Computed values

With r2SCAN+rVV10, we obtain for Ni_{As} in monoclinic As₂Se₃ (P2₁/c) (on the 4e site with 3 Se neighbours at a mean 2.42 Å) a Bader charge of the Ni atom (defect charge 0) of 0.57 e, a Bader charge of the Ni atom (defect charge -1) of 0.63 e and a Bader charge of the Ni atom (defect charge -3) of 0.31 e.